First-principles data

orthorhombic Sc2InAlN4 in Cmmm; DFT (r2SCAN); hole mass (harmonic mean over directions) 0.348 m_e; shear modulus (Hill average) 149.3 GPa; Young's modulus (Hill average) 363.2 GPa; Poisson's ratio (Hill average) 0.217; longitudinal speed of sound in a polycrystal 8.718 km/s
orthorhombic Tl3IBr2 in Immm; LDA (VWN) (remark: doubtful); hole mass (harmonic mean over directions) 0.382 m_e
orthorhombic SrCaZnAs2 in Cmc21; DFT (r2SCAN); hole mass (harmonic mean over directions) 0.305 m_e
rhombohedral Cd2Sc3InO8 in R-3m; DFT (r2SCAN) (remark: doubtful); hole mass (harmonic mean over directions) 1.669 m_e